initially clean Ge(100)-p(2×2) (asymmetric dimers) with 4.7 HBr/nm² added, recoil ejection of Br from the surface, bromine at the very top of the slab, attached through 1 Br–Ge bond, recoiling perpendicularly outward, 0 K, 1.28 nm² cell by r²SCAN (remark: on a coarse k-mesh that may miss the band edges) -> calculated bandgap (E_g) of the slab model before recoil momentum is imparted 1.47 eV